barium pernitride (No. 15), wavelength: 633, thickness: 10 by r²SCAN+rVV10, for the best-conducting or the mean polarisation → energy of the first plasmon for the polarisation of highest conductivity or averaged over polarisations 2.68 eV